Computed values

free-standing (010) slab of monoclinic (P21/c) HfO2 with 5 cation layers, clean slab
functional: r2SCAN+rVV10
remark: not checked against measurements; it may have no barrier to the lower form; only metastable
spacing between cation layers 1 and 2 (counted from the face with the higher vacuum level): 2.381 Å
spacing between cation layers 2 and 3 (counted from the face with the higher vacuum level): 2.627 Å
spacing between cation layers 3 and 4 (counted from the face with the higher vacuum level): 2.588 Å
spacing between cation layers 4 and 5 (counted from the face with the higher vacuum level): 2.585 Å